Simulation summary

| Crystal | Space group | Case | Functional | Integrated spin density summed over all Hf sites [electrons] | Integrated spin density summed over all O sites [electrons] | Integrated spin density summed over all Ti sites [electrons] |
|---|---|---|---|---|---|---|
| monoclinic HfO2 | P21/c | interstitial Ti, charge +1, spin 1/2, about Ci symmetry | r²SCAN on HSE06 geometries | 0.12 | 0.22 | 0.66 |